A full inhibitor layer of butanal (bound by butanal → C4H7O* + ½ H2) on bare Mo(110) (1.54 nm² cell, 5.9 molecules per nm²) was studied in r2SCAN+rVV10, where its mean length of the C-Mo bonds to the surface equals 2.39 Å, its mean length of the O-Mo bonds to the surface equals 2.19 Å, its mean Bader charge of a molecule's largest adsorbed fragment equals -0.93 e and its change in the cell's dipole moment from the uninhibited surface (positive if its positive end points outward) equals 1.40 e Å.